NaAgMgSnS4 [I-4, tetragonal]
functional: r2SCAN
calculated band gap: 1.6 eV

Sr2NiCu [R3m, rhombohedral]
functional: PBEsol
calculated band gap: 0.0 eV

ordered In0.25Ga0.75As0.5Sb0.5 [R3m, rhombohedral]
functional: HSE06
calculated band gap: 0.0 eV

PtSiS3 [C2/m]
functional: rVV10
calculated band gap: 1.4 eV